Calculated properties

Ca2O6PtRh [#12], (001) slab, top layer CaO, then O, from the bulk band edges; HSE; electron affinity (EA) 2.86 eV
tetragonal double perovskite CdO6Sr2W [#87], (001) slab, top layer O, then 2 Sr, from the bulk band edges; r²SCAN; electron affinity (EA) 0.97 eV
Li2O11Ta4 [#167], (10-14) slab, top layer O (out of TaO2), then Li, TaO (out of TaO2) and O, from the bulk band edges; r²SCAN; electron affinity (EA) 2.29 eV
HfMnO3 [#148], (10-17) slab, top layer O, then Mn, O and HfO, from the bulk band edges; r2SCAN+U; electron affinity (EA) 1.97 eV
O9Pb3Ti2Zr [#25], (110) slab, top layer half a plane of O, then PbTiO, 2 O and PbZrO, from the bulk band edges; HSE; electron affinity (EA) 3.14 eV
C10H10Cl4MnN2 [C2/c], (110) surface, ending in HCl over Mn, from the bulk band edges; HSE; electron affinity (EA) 5.05 eV
BaBi2S4 [#63], (100) slab, top layer BaBi2S4, then BaBi2S4, from the bulk band edges; r2SCAN+rVV10; electron affinity (EA) 3.91 eV
HfZrO4 [P4/nbm], (111) surface, ending in O over 2 O, from the bulk band edges; r²SCAN; electron affinity (EA) 3.16 eV
Ba2TiOF6 [Cc], (010) surface, ending in F over BaF, from the bulk band edges; HSE; electron affinity (EA) 2.72 eV
Ge-III, (001) slab, top layer Ge, then Ge, from the bulk band edges; HSE; electron affinity (EA) 4.35 eV [experiment: Ge (diamond, Fd-3m): electron affinity = 4 eV (300 K)]
BaTe [#221], (321) slab, top layer BaTe, then BaTe, from the bulk band edges; r2SCAN+rVV10; electron affinity (EA) 2.86 eV [experiment: BaTe (cubic, Fm-3m): electron affinity = 1.43 eV (298 K)]
Cl12Sc7 [#146], (11-20) slab, top layer Cl, then Cl and Cl, from the bulk band edges; HSE; electron affinity (EA) 3.29 eV
Na2Se2 [#194], (0001) slab, top layer half a plane of Na, then Se, from the bulk band edges; HSE; electron affinity (EA) 2.48 eV
CaSr4Te5 [#139], (110) slab, top layer CaSr4Te5, then CaSr4Te5, from the bulk band edges; r2SCAN+rVV10; electron affinity (EA) 2.64 eV
LiGaCl4 [P21/c], (100) surface, ending in Cl over GaCl, from the bulk band edges; HSE; electron affinity (EA) 3.39 eV
V2O3 [C2/c], (100) surface, ending in O over V, from the bulk band edges; r2SCAN+U; electron affinity (EA) 3.45 eV
AgBF4 [#62], (001) slab, top layer F, then F and Ag, from the bulk band edges; r²SCAN; electron affinity (EA) 4.07 eV
Rb2Cu(H2P2O7)2·2H2O [P-1], (010) surface, ending in half a plane of O over H, from the bulk band edges; r²SCAN; electron affinity (EA) 5.15 eV
CrMoO4F [P4/nmm], (101) surface, ending in half a plane of O over half a plane of F, half a plane of O and Mo, from the bulk band edges; HSE; electron affinity (EA) 5.56 eV
NbO7Pr3 [#63], (101) slab, top layer half a plane of O, then O and O, from the bulk band edges; HSE (remark: 4f levels left out); electron affinity (EA) 2.69 eV
Ag2GeHgS2Te2 [#5], (001) slab, top layer half a plane of Hg, then Te, from the bulk band edges; HSE; electron affinity (EA) 4.59 eV
CMgN2 [#194], (10-12) slab, top layer N, then C, from the bulk band edges; HSE; electron affinity (EA) 1.72 eV
CuGaSeS [Cc], (010) surface, ending in GaSeS over Cu, from the bulk band edges; HSE; electron affinity (EA) 4.04 eV
delafossite AgFeO2 [#166], (01-15) slab, top layer half a plane of Ag, then O, from the bulk band edges; r2SCAN+U; electron affinity (EA) 3.44 eV
As4MgSi2Zn [#82], (001) slab, top layer half a plane of MgSi, then 2 As, from the bulk band edges; r²SCAN; electron affinity (EA) 3.03 eV
Ca2O8Ti3 [#12], (110) slab, top layer O, then O and CaTi, from the bulk band edges; r²SCAN; electron affinity (EA) 3.19 eV
KO12PS2Sb2 [#2], (010) slab, top layer half a plane of O, then half a plane of O and OS, from the bulk band edges; HSE; electron affinity (EA) 2.82 eV
Cs2I5Li3 [#12], (010) slab, top layer Cs2I5Li3, then Cs2I5Li3, from the bulk band edges; r2SCAN+rVV10; electron affinity (EA) 1.25 eV
Al2Ga3P3S3 [#25], (010) slab, top layer S, then Al, from the bulk band edges; r²SCAN; electron affinity (EA) 4.49 eV
Cu3STe3V [#160], (10-11) slab, top layer half a plane of Cu, then Te, from the bulk band edges; r²SCAN; electron affinity (EA) 3.68 eV
GeNiO3 [#148], (0001) slab, top layer Ni, then 3 O, from the bulk band edges; HSE; electron affinity (EA) 1.63 eV
FeO6Sr2Ta [#14], (001) slab, top layer 2 O, then FeTa, from the bulk band edges; HSE; electron affinity (EA) 3.37 eV